Crystal, Symmetry, System, Functional, Mean atomic volume [Å³/atom]
MnCu2Ag2ZnAl2, P4mm, 1 + 1 superlattice, PBEsol, 14.0
orthorhombic CoSeS, Pmn21, -, BEEF-vdW, 16.2